Calculated properties

La8O8Te3Se [P4/mmm], at a temperature of 600 K
functional: r2SCAN
median speed (heat carriers along the worst direction): 1.9 km/s
median lifetime (heat carriers along the worst direction): 9.3 ps

KEuSiS4 [P2_1], at a temperature of 300 K
functional: r2SCAN
median speed (heat carriers along the worst direction): 1.2 km/s
median lifetime (heat carriers along the worst direction): 14 ps